DFT results

polar orthorhombic (Pca21) HfO2 with Lu on 6.25% of the cation sites and compensating vacancies on 1.56% of the O sites, (001) film at -2% biaxial strain, one quasi-random Hf30Lu2O63 cell, uniform polarization reversal with the polar and spacer layers swapping roles by HSE06 on r2SCAN+rVV10 geometries (remark: not checked against measurements) => barrier height for polarization switching 64.6 meV per formula unit
the reaction TiO(CH3CH(CH3)O)2* → Ti(CH3CH(CH3)O)2* + O* on N/Ti-terminated TiN(100) by harmonic transition-state theory on rev-vdW-DF2 (remark: this method missed its lab check on barriers) => decadic logarithm of the forward rate coefficient in s⁻¹ at 200 °C -14.5, decadic logarithm of the forward rate coefficient in s⁻¹ at 300 °C -9.6, decadic logarithm of the forward rate coefficient in s⁻¹ at 400 °C -6.1, log10 of the reverse rate constant in s⁻¹ at 300 °C, per site at unit coverages 6.0
subsurface N_i beneath Si/Ti-terminated TiSi(210), axes b < c < a, the most weakly bound atom of an adsorbed layer of 5.1 N atoms/nm² (5 per cell), with the others left on the surface, most stable site up to 2.15 Å deep by rev-vdW-DF2 => maximum host-atom displacement induced by all N atoms in the cell 0.43 angstrom, host deformation energy E$_{def}$ (per cell, all N atoms combined) 2.05 eV
decomposition of adsorbed MoBr$_2$ to adsorbed MoBr and adsorbed Br on the silicon-terminated (10-11) face of hexagonal MoSi$_2$ by harmonic transition-state theory on r2SCAN+rVV10//rev-vdW-DF2 (remark: the same calculation in rev-vdW-DF2 missed its lab check on barriers) => decadic logarithm of the forward rate coefficient in s⁻¹ at 200 °C 7.9, decadic logarithm of the forward rate coefficient in s⁻¹ at 300 °C 8.7, decadic logarithm of the forward rate coefficient in s⁻¹ at 400 °C 9.3
amorphous oxide of In and Zn in the atomic ratio 1:1, O atom (bonded to 2 In and 3 Zn; to 2 In and 2 Zn without the defect; 2.80 Å from the defect) at an O vacancy holding two H (charge 0; as two H on metals; the missing O was bonded to 2 In and 2 Zn; nearest metals Zn at 2.0 Å, In at 2.1 Å, Zn at 2.5 Å, In at 2.7 Å and In at 3.4 Å) by HSE06 on r2SCAN geometries (remark: such values missed their lab check; a learned potential made the glass; the structure isn't a minimum in HSE06) => ¹⁷O C_Q 1.69 MHz
wurtzite ZnO [P6$_3$mc], S–vacancy defect pair (S$_{O}$–V$_{Zn}$), charge 0, Cs symmetry, local vibrational mode: the 2nd highest of 4 found about its light atoms, mostly of atoms other than the defect's S, in a phonon gap by PBEsol at r2SCAN's lattice (remark: its lab check passed, but had no case like this) => harmonic vibrational frequency 362 cm⁻¹
monoclinic ZrO$_2$, Ge–Mg defect pair (Ge$_{Zr}$–Mg$_{Zr}$), charge -2, atom: O with 1 Ge at 1.83 Å, 1 Mg at 2.12 Å and 1 Zr at 2.12 Å, 1.8 Å from the defect by DFT-r2SCAN => net Bader charge on O in the ground state -1.35 e, change in O Bader charge relative to the perfect crystal -0.05 e
Ga$_2$O$_3$ with an amorphous structure, O atom (bonded to 3 Ga; 3.23 Å from the defect) at an O vacancy (charge +2; the missing O was bonded to 3 Ga; nearest metals Ga at 1.9 Å, Ga at 1.9 Å, Ga at 2.0 Å, Ga at 3.1 Å and Ga at 3.2 Å) by HSE06 on r2SCAN geometries (remark: such values missed their lab check; a learned potential made the glass) => ¹⁷O C_Q 5.80 MHz
amorphous SiO2 with 4.1 OH per nm², band of the rock of CH2 bonded to C and Si (mixed with the rock of CH3 bonded to C; rock of CH2 bonded to two C; one mode per cell) at the reacting site before the step O-H* + O-Si(nPr)Cl2* → (O)2Si(nPr)Cl* + HCl (earlier: Si(nPr)Cl3 binds at O-H and loses Cl as HCl), 1.5 nm² cell by DFT-PBEsol (remark: not checked against measurements; one small patch, and a learned potential made the glass) => infrared intensity per cell for polarization perpendicular to the surface 3.9 km/mol
CH$_2$CHNCH$_2$(ads) on NiAl(100) with Al termination by r2SCAN+rVV10//rev-vdW-DF2 (remark: the same calculation in rev-vdW-DF2 missed its lab check) => adsorption energy E$_{ads}$ (negative = bound) -3.67 eV, formation energy relative to CH$_4$(g), NH$_3$(g) and H$_2$(g) 1.96 eV
Cu [Fm-3m], Pd impurity on the (100) surface, unreconstructed, with the step along [011], on the vicinal (9 -1 1) surface with terraces 11.4 Å wide, one Pd per 7.6 Å of step, with Pd attached to the step as an adatom by DFT-PBEsol (remark: converged only to about 0.04 eV) => change in work function (Φ − Φ$_{clean}$) -0.05 eV
Sn-O bond breaking by F⁻(aq) in SnO$_2$ modeled as a SnF$_3$-OSn(OH)$_3$ cluster, 3 further explicit waters, etchant at 1 mol/L, a path on which the metal first binds the new group by ωB97M-V/SMD//B3LYP-D4 (remark: this method missed its lab check; the change with temperature is unreliable; rough, as its top isn't a saddle; the metal has fewer neighbors than in many solids, so may react far more easily than its film; the metal may hold too few waters; ωB97M-V's barriers on metals are below measured ones; forms with a further bridge, which can be much lower, were left out) => Gibbs energy of activation at 80 °C taken as the largest increase from the reactants or any preceding minimum 79.3 kJ mol⁻¹, log10 of the reaction rate per bond in 1/s from the Eyring equation at 80 °C with 1 M etchant 1.1